We ran DD-PBE0 on HSE06 geometries on Fe on Ga's site next to interstitial N in wurtzite GaN in P63mc (charge 0, spin 2, about Cs symmetry, nucleus: Ga with 4 N at 1.93 to 1.96 Å, 3.18 Å from the atom with the most spin, mean of 2 alike) (remark: the isotropic part lacks core polarization) and found that its ⁶⁹Ga isotropic hyperfine coupling is 6.43 MHz and its b(⁶⁹Ga) (axial hf term, A∥ = a + 2b) is 0.97 MHz.